Computed values

PBE+D3(BJ) run on cadmium tin sulfide CdSnS3 (space group R3m) finished: formation energy = -0.45 eV per atom
PET-OMAD-S (machine-learned potential) run on LaSn2 (space group Cmmm) finished: formation energy = -0.70 eV per atom
MACE-MPA-0 (machine-learned potential) run on titanium chromium nitride TiCrN2 (space group P4/mmm) finished: formation energy = -1.08 eV per atom
PET-OMat-S (machine-learned potential) run on scandium aluminum indium nitride Sc6Al3InN10 (space group Amm2) finished: formation energy = -1.41 eV per atom
PBE run on SnRbCsBr2I4 (space group Cm) finished: formation energy = -1.12 eV per atom
LDA run on 3R-MoSe2 (space group R3m), sheet, 1 layer (remark: doubtful: it includes the strain energy of another functional's geometry) finished: formation energy = -0.68 eV per atom
PBE run on titanium niobium boride TiNbB2 (space group Pmn21) finished: formation energy = -0.83 eV per atom
LDA run on Si3CGe2 (space group I-4m2) finished: formation energy = 0.29 eV per atom